Simulation summary

| compound | system | method | remark | result |
|---|---|---|---|---|
| clean (0001) facet of Co | reaction Ru(tmm)(CO)3 → Ru(tmm)(CO)2* + CO* (Ru(tmm)(CO)3 = tricarbonyl(trimethylenemethane)ruthenium) at a full inhibitor layer of (dimethylamino)trimethylsilane (bound by SiMe3(NMe2) → SiC5H14N* + ½ H2; 2.0 per nm²), 1.47 nm² cell | rev-vdW-DF2//r²SCAN+rVV10 | not checked against measurements; the inhibitors move aside, over an unknown barrier | reaction energy to the adsorbed products, relative to the separated reactants -1.91 eV |
| α-cristobalite SiO2(101) surface with a coverage of 4.9 F/nm² | etch step (*O)3SiF + ClF3(g) → (*O)2SiF2 + *OClF2 (ClF3 breaking the Si-O back bond), 1.63 nm² cell | r²SCAN+rVV10 | not checked against measurements; other bonds change too | product energy minus the sum of the isolated reactant energies 0.25 eV |
| reaction AlCpI* → Al(Cp)* + I* on Al/Ir-terminated IrAl(110) | - | r²SCAN+rVV10//rev-vdW-DF2 | this method puts whole depositions too far uphill | reaction energy for separately adsorbed reactants and products 0.02 eV |
| dissociation of adsorbed CH3C(CH)N into adsorbed CH3C(C)N and H on the Al/Ni-terminated NiAl(110) surface | - | RPBE//rev-vdW-DF2 | not checked against measurements | reaction energy for separately adsorbed reactants and products 0.57 eV |
| reaction MoH2Cp2* → MoHCp2* + H* on Mo(321) | - | RPBE//rev-vdW-DF2 | this method puts whole depositions too far uphill | reaction energy for separately adsorbed reactants and products -0.83 eV |
| H loss from cyclo[CH(O)CHCH2CH2CHCH]* to the surface, giving cyclo[CH(O)CHCH2CHCHCH]* + H*, on Ir(211) | - | optB88-vdW//rev-vdW-DF2 | not checked against measurements | reaction energy for separately adsorbed reactants and products -0.65 eV |
| SiH3OC(CH3)(CHC(CH3)(O))* → acac* + SiH3* on Ni(111) | acac: acetylacetonate | rev-vdW-DF2 | not checked against measurements; a lower, chelated state may have been missed | reaction energy for separately adsorbed reactants and products -1.78 eV |
| H-transfer step from adsorbed CCHCHCHCHO to the Rh(211) surface, CCHCHCHCHO* → CCHCHCHCO* + H* | - | optB88-vdW//rev-vdW-DF2 | not checked against measurements | reaction energy for separately adsorbed reactants and products -0.28 eV |
| reaction Si2Cl6* → 2 SiCl3* on Si-terminated C49-TiSi2(021) (axes a < c < b) | - | r²SCAN+rVV10//rev-vdW-DF2 | not checked against measurements | reaction energy for separately adsorbed reactants and products -1.37 eV |
| otherwise hydrogen-terminated Si(001) 2x1 surface with rebonded SB-type steps | reaction SiH2(g) → SiH2* (addition to dangling bonds; the Si atom bridges the two sites) at the two atoms of the upper terrace's last dimer (bare Si and bare Si), 4.73 nm² cell | rev-vdW-DF2//r²SCAN+rVV10 | not checked against measurements; a structure isn't fully relaxed | reaction energy with the separated reactants as the zero of energy, to the product -3.43 eV |
| dissociation of adsorbed SiCl3CH2CHCH2 into adsorbed SiCl2CH2CHCH2 and Cl on the Ni/Si-terminated NiSi(111) surface | - | optB88-vdW//rev-vdW-DF2 | not checked against measurements | reaction energy for separately adsorbed reactants and products -1.12 eV |
| Br-transfer step from adsorbed WOBr3 to the W(110) surface, WOBr3* → WOBr2* + Br* | - | optB88-vdW//rev-vdW-DF2 | this method puts whole depositions too far uphill; a bond is so stretched that an adsorbate may be little more than its pieces | reaction energy for separately adsorbed reactants and products -0.35 eV |